Calculated properties

## amorphous Ta₅₀Si₂₀N₃₀ with one tantalum atom removed, site-averaged
DFT-r2SCAN results
remark: not checked against measurements; a learned potential made the glass; sites were chosen for an easy hop of the host's atom
energy barrier for a neighboring Ta atom to hop into the vacancy: 1.77 eV